[r2SCAN+rVV10] clean Si(001)-2×1, with its top two layers of Ge, reaction Si2H6(g) → SiH3* + SiH3* (dissociative adsorption; the two halves go to neighbouring atoms of two dimers in one row) at whichever two nearby dimer atoms give the lowest path (bare Ge and bare Ge), 2.36 nm² cell: distance between Si and Ge at the transition state, the shorter of two bonds the reaction forms = 2.51 Å, TS bond distance Si-Ge, longer of the two bonds formed in the reaction = 2.69 Å, TS bond length of the Si–Si bond that is cleaved = 2.47 Å, lower bound on the imaginary vibrational wavenumber of the transition state = 125 1/cm
[r2SCAN+rVV10] clean Ge(111)-(2×2) with adatoms, reaction SiH3CH3(g) → SiH2CH3* + H* (dissociative adsorption; SiH2CH3 goes to the Ge rest atom and H to the Ge adatom) at an adatom and the nearest rest atom (bare Ge and bare Ge), periodic surface cell, 1.66 nm²: R(Si-Ge) in the transition-state geometry, new bond = 2.68 Å, R(H-Ge) in the transition-state geometry, new bond = 1.89 Å, TS bond length of the Si–H bond that is cleaved = 1.75 Å, lower bound on the imaginary vibrational wavenumber of the transition state = 293 1/cm